First-principles data

- NaAlSi7P2 (space group P2_1/m): DFT-HSE06 mean atomic volume 20.3 Å3/atom
- Ba2CeS4 (space group Pbam): phonons at Γ and the response to a field (r2SCAN+rVV10) static dielectric constant used in AMSET 13.1, ħω_po 31 meV
- KTe2 (space group Imm2): DFT-r2SCAN photon-energy span of the optically clear window above the lowest-lying plasmon mode 0.00 eV, hyperbolic bandwidth 2.62 eV, metric chroma (C*) 1, lightness index L* 80, red–green coordinate a* 0.00, colour coordinate b* 1
- Tm2RuIr3 (space group P6_3/mmc): DFT-r2SCAN E_form -0.82 eV per atom
- BiAl2Sn3P2Se4S8I (space group P1): r2SCAN+rVV10 total magnetic moment per atom 0.00 μ_B/atom
- NiAs-type MgSe (space group P63/mmc): DFT-HSE06 calculated direct band gap 3.38 eV; vs experiment: MgSe (zincblende, F-43m): band gap = 4.0 eV
- Mg2TiWN4 (space group I-4m2): DFT-r2SCAN total magnetic moment per atom 0.00 μ_B/atom
- BaLa2ZnS5 (space group I4/mcm): DFT-r2SCAN ρ_calc 4.86 g/cc, decomposition energy (negative if stable) -8 meV atom⁻¹, cohesive energy 5.07 eV per atom